DFT results

[DFT (r2SCAN)] tetragonal Pt12TaY3 (space group P4/mmm): volume = 16.8 Å³/atom